DFT results

formula, space group, system, method, calculated smallest direct gap [eV]
CsKScInCl6, R3, -, HSE, 3.866
Sr₄PbTe₅, "I4/mmm, tetragonal", -, SCAN+rVV10, 1.515
yttrium orthoaluminate (YAlO₃), "P2₁/m, monoclinic", -, r2SCANh, 5.958
SnSi₅, "I4̄m2, tetragonal", under uniaxial strain of +1.5% in the [001] direction, HSE, 0.963
H₂HgNCl, "Pmma, orthorhombic", under uniaxial strain of +0.5% in the [010] direction, DD-r2SCANH, 5.100
KCa2InCl6, R3, -, HSE, 4.692
rhombohedral tricalcium silicate, -, (101̄0)-plane biaxial strain: -1.2%, LDA, 3.307
Rb2AuBr, R-3m, -, DD-RSH-CAM, 4.522